Simulation summary

With r2SCAN+rVV10, we obtain for the tetragonal (P42/nmc) phase of Hf0.5Zr0.5O2 doped with Ga on 12.5% of cation sites, with 3.12% of the O sites vacant for charge compensation (fully relaxed, single Hf14Zr14Ga4O62 SQS) (remark: the tetragonal cell is distorted, and is tetragonal only on average) a volume per cation site of 32.88 Å^3. Calculations on polar orthorhombic Hf0.5Zr0.5O2 with Si substituting for 6.25% of the cations (ε = 0% (biaxial), (111) film, Hf15Zr15Si2O64 SQS supercell, uniform P reversal, oxygen moving across the cation planes via a Pbcm structure) with r2SCAN+rVV10 yield a saddle-point volume per cation site of 32.97 Å^3 and a theoretical band gap (at the transition state) of 4.51 eV. Calculations on the tetragonal (P42/nmc) phase of ZrO2 doped with La on 18.8% of cation sites, with 4.69% of the O sites vacant for charge compensation (fully relaxed, single Zr26La6O61 SQS) with r2SCAN+rVV10 (remark: the tetragonal cell is distorted, and is tetragonal only on average; nearer to cubic than to tetragonal) yield a volume per cation site of 35.42 Å^3. Calculations on O-deficient orthorhombic Pca2_1 HfO2 with uncompensated vacancies on 1.56% of the O sites ((111) film at 0% biaxial strain, Hf32O63 cell, uniform polarization reversal through the tetragonal structure) with r2SCAN+rVV10 yield a saddle-point volume per cation site of 33.07 Å^3 and a theoretical band gap (at the transition state) of 1.98 eV. With r2SCAN+rVV10, we obtain for tetragonal (P42/nmc) Hf0.5Zr0.5O2 doped with 6.25 at.% Ge (cation basis) (on a (001) polar-phase template at 0% epitaxial strain, in its own energetically favored orientation, one Hf15Zr15Ge2O64 quasirandom configuration) (remark: the tetragonal cell is distorted, and is tetragonal only on average) a volume per cation site of 33.46 Å^3 and a σ∥ (mean in-plane stress, tensile positive) of -0.7 GPa. With r2SCAN+rVV10, we obtain for polar orthorhombic Hf0.5Zr0.5O2 with C substituting for 3.12% of the cations (fully relaxed, single Zr16Hf15CO64 SQS) a volume per cation site of 33.55 Å^3 and a d_polar, anion average, referenced to fluorite sites of 0.275 Å. Calculations on Ca/Ti co-substituted wurtzite AlN with cation-site fractions of 8.33% Ca and 8.33% Ti ((0001) film, in-plane biaxial strain 0%, a single quasi-random Al40Ca4Ti4N48 configuration) with r2SCAN+rVV10 yield a volume per cation site of 21.98 Å^3, a c/a ratio of 1.579, a u_avg (wurtzite internal parameter) of 0.3855 and a σ∥ (mean in-plane stress, tensile positive) of 0.0 GPa. With r2SCAN+rVV10, we obtain for Ca/Ta co-substituted wurtzite GaN with cation-site fractions of 33.3% Ca and 16.7% Ta (zero stress, single Ga24Ca16Ta8N48 SQS, homogeneous polarization switching via the nonpolar h-BN-like phase) a saddle-point volume per cation site of 26.37 Å^3, a c/a ratio at the transition state of 1.233 and a theoretical band gap (at the transition state) of 1.66 eV. Calculations on HfO2 in the polar orthorhombic Pca2_1 structure with V replacing 12.5% of the cations and 3.12% of the cation sites left empty for charge compensation (stress-free, single Hf27V4O64 special quasirandom structure, collective polarization reversal through the Pbcm intermediate with oxygen crossing the cation planes) with r2SCAN+rVV10 yield a saddle-point volume per cation site of 31.88 Å^3 and a theoretical band gap (at the transition state) of 1.78 eV. Calculations on polar orthorhombic (Pca21) Hf0.5Zr0.5O2 with Ti on 6.25% of the cation sites ((001) film at -2% biaxial strain, one quasi-random Hf15Zr15Ti2O64 cell, uniform polarization reversal with the polar and spacer layers swapping roles) with r2SCAN+rVV10 yield a saddle-point volume per cation site of 32.33 Å^3 and a theoretical band gap (at the transition state) of 3.47 eV. Calculations on w-ZnO:Be with Be at 25% of cation sites (stress-free, one Zn36Be12O48 SQS, most favourable unconstrained ferroelectric reversal path identified in a cell of 48 f.u.) with r2SCAN+rVV10 yield a saddle-point volume per cation site of 21.05 Å^3, a c/a ratio at the transition state of 1.641 and a theoretical band gap (at the transition state) of 1.93 eV. With r2SCAN+rVV10, we obtain for hexagonal wurtzite Al0.75Sc0.25N having Ca on 12.5% of its cation sites and compensating vacancies on 4.17% of its N sites (stress-free, one Al30Sc12Ca6N46 SQS, most favourable unconstrained ferroelectric reversal path identified in a cell of 48 f.u.) a saddle-point volume per cation site of 23.61 Å^3, a c/a ratio at the transition state of 1.440 and a theoretical band gap (at the transition state) of 1.10 eV. With r2SCAN+rVV10, we obtain for wurtzite Al0.75Sc0.25N with La on 4.17% of the cation sites (stress-free, one quasi-random Al34Sc12La2N48 cell, uniform polarization reversal through the layered hexagonal structure) a saddle-point volume per cation site of 22.18 Å^3, a c/a ratio at the transition state of 1.269 and a theoretical band gap (at the transition state) of 2.07 eV. Calculations on polar orthorhombic (Pca21) ZrO2 with Y on 6.25% of the cation sites and compensating vacancies on 1.56% of the O sites ((111) film at -1% biaxial strain, one quasi-random Zr30Y2O63 cell, lowest unconstrained path found for polarization reversal in 32 formula units) with r2SCAN+rVV10 yield a saddle-point volume per cation site of 33.96 Å^3 and a theoretical band gap (at the transition state) of 4.12 eV. Calculations on hafnium-doped zinc blende AlN, 18.8% of cation sites, with vacancy compensation on 6.25% of cation sites (fully relaxed, single Al36Hf9N48 SQS) with r2SCAN+rVV10 yield a volume per cation site of 22.12 Å^3. With r2SCAN+rVV10, we obtain for ZrO2:Ca (Pca2₁, 3.12% cation-site substitution, 1.56% of O sites vacant for charge balance) ((001) epitaxial film, biaxial strain of -1%, alloy modelled by one Zr31CaO63 SQS, spatially uniform switching via a tetragonal structure) a saddle-point volume per cation site of 33.62 Å^3 and a theoretical band gap (at the transition state) of 4.25 eV. With r2SCAN+rVV10, we obtain for orthorhombic Pca2₁ Hf0.5Zr0.5O2 ((001) layer under equibiaxial strain of -2%, one Hf16Zr16O64 special quasi-random cell, domain-wall-free switching with interchange of spacer and polar sublayers) a saddle-point volume per cation site of 32.62 Å^3 and a theoretical band gap (at the transition state) of 4.85 eV. Calculations on B-substituted AlN in the layered hexagonal phase, kept flat, with B at 16.7% cation-site occupancy (wz (0001) in-plane lattice, ε∥ = 0%, 1 SQS, Al40B8N48) with r2SCAN+rVV10 yield a volume per cation site of 18.89 Å^3, a c/a ratio of 1.587 and a σ∥ (mean in-plane stress, tensile positive) of -16.1 GPa. Calculations on tetragonal (P42/nmc) ZrO2 with Ce on 6.25% of the cation sites, with the dopants filling adjacent cation planes in turn, normal to the polar phase's b axis (stress-free, Zr30Ce2O64 cell) with r2SCAN+rVV10 yield a volume per cation site of 33.98 Å^3. Calculations on the tetragonal (P42/nmc) phase of ZrO2 doped with Lu on 18.8% of cation sites, with 4.69% of the O sites vacant for charge compensation (fully relaxed, single Zr26Lu6O61 SQS) with r2SCAN+rVV10 (remark: nearer to cubic than to tetragonal) yield a volume per cation site of 33.68 Å^3. Calculations on Lu,Ta:HfO2, orthorhombic Pbcn, 3.12% Lu + 3.12% Ta on cation sites (fully relaxed, single Hf30LuTaO64 SQS) with r2SCAN+rVV10 yield a volume per cation site of 36.48 Å^3. With r2SCAN+rVV10, we obtain for wurtzite GaN with B on 4.17% of the cation sites ((0001) film at -2% biaxial strain, one quasi-random Ga46B2N48 cell, lowest unconstrained path found for polarization reversal in 48 formula units) a saddle-point volume per cation site of 21.89 Å^3, a c/a ratio at the transition state of 1.717 and a theoretical band gap (at the transition state) of 2.57 eV. With r2SCAN+rVV10, we obtain for wurtzite GaN with Zn on 4.17% of the cation sites and O on 4.17% of the anion sites (stress-free, one quasi-random Ga46Zn2N46O2 cell, uniform polarization reversal through the layered hexagonal structure) a saddle-point volume per cation site of 22.24 Å^3, a c/a ratio at the transition state of 1.424 and a theoretical band gap (at the transition state) of 1.83 eV. With r2SCAN+rVV10, we obtain for the tetragonal (P42/nmc) phase of Hf0.5Zr0.5O2 doped with Zn on 6.25% of cation sites, with 3.12% of the O sites vacant for charge compensation (fully relaxed, single Hf15Zr15Zn2O62 SQS) a volume per cation site of 33.11 Å^3.